DFT results

compound; space group; method; Frohlich mass (hole) [m_e]; Frohlich mass (electron) [m_e]
monoclinic Li2SnO3; C2/c; r2SCAN; 3.6; 0.46
InAl3P4; P-43m; r2SCAN; 0.83; 0.49
RbNbTe2; P-6m2; r2SCAN; 0.69; 0.75
Pb2ZrTiO6; I4mm; r2SCAN; 0.58; 1.3
α-PbO2-type TiO2; -; r2SCAN; 2.2; 2.4
Cu3PS4; Pmn21; r2SCAN; 0.81; 0.78
In3AlP4; P-43m; r2SCAN; 0.69; 0.14
chalcopyrite AgAlS2; -; r2SCAN; 1.5; 0.24
ZnAlPS; R3m; r2SCAN; 0.65; 0.39
PrCdSbO; P4/nmm; r2SCAN; 0.61; 1.5
wurtzite-derived Zn2PN3; -; r2SCAN; 0.93; 0.34
chalcopyrite MgGeP2; -; r2SCAN; 0.40; 0.36
monoclinic Sr2ScSbO6; -; r2SCAN; 3.0; 0.64
Na2PdC2; P-3m1; r2SCAN; 1.5; 0.26
Ba2ZnSbP; P2_1/m; r2SCAN; 0.33; 0.61
Y2SiO5; P2_1/c; r2SCAN; 4.6; 1.3